First-principles data

Formula & System & Theory & Remark & Zn 2p3/2 BE shift from the substrate signal [eV] \\
\hline
hydroxylated wurtzite ZnO(0001), with 5.6 bridging OH per nm² & surface Zn atom (bonded to 3 O, and to Cl of the adsorbate; 1.3 Å below the adsorbate-free surface's top heavy atom) beside the adsorbed product of the step O-H* + GaCl3 → O-GaCl2* + HCl, coverage 0.92 per nm² & PBEsol ΔSCF on r²SCAN+rVV10 geometries & its lab check passed, but had no case like this; the slab has an unscreened polarization field; the slab's own field lowers the top's lines by roughly 0.2 eV against the substrate's; the product may have lower forms & 0.54 \\